{"compound": "Zr3S2Se4", "space_group": "P3m1", "system": "substitutional antimony on the selenium site (site 4 of 4), 1 in 16", "method": "r²SCAN+rVV10", "substitution energy [eV]": 2.70}
{"compound": "Ba3Ag2Sn2", "system": "(001) film, about 8 Å thick (on the ordered crystal's own axes), with Pb for the outermost Sn", "method": "HSEsol", "density of states within about 0.2 eV of the Fermi level [states/eV per atom]": 0.726}
{"compound": "(0001)-oriented AlCo2Fe2 surface", "space_group": "R-3m", "system": "12.3 Å film", "method": "TM", "density of states within about 0.2 eV of the Fermi level [states/eV per atom]": 0.631, "spin polarisation near the Fermi level [%]": -35.06, "largest spin moment on one atom [μB]": 2.884}
{"compound": "rhombohedral perovskite AlBiO3", "system": "substitutional vanadium on the aluminum site, 12.5% V", "method": "GGA-PBEsol", "net spin moment of the cell [μB]": 2, "largest spin moment on one atom [μB]": 1.495}
{"compound": "Mo3NbS8", "space_group": "Cm", "system": "two-dimensional structure, 1 layer", "method": "rVV10", "calculated band gap [eV]": 0.00}
{"compound": "Al7P5As2", "space_group": "R3m", "system": "neutral vacant arsenic site (site 1 of 2), 56-atom cell", "method": "r²SCAN", "mean outward shift of the defect site's first shell of neighbours [Å]": -0.227, "largest shift of a host atom [Å]": 0.454}
{"compound": "ZnZr6Sb2", "space_group": "P-62m", "method": "r²SCAN+SOC", "density of states within about 0.2 eV of the Fermi level [states/eV per atom]": 0.543}
{"compound": "(11-20)-oriented ordered MnAs0.5Sb0.5 surface", "space_group": "P-6m2", "system": "5.6 Å film", "method": "v2-sregTM", "work function [eV]": 4.56}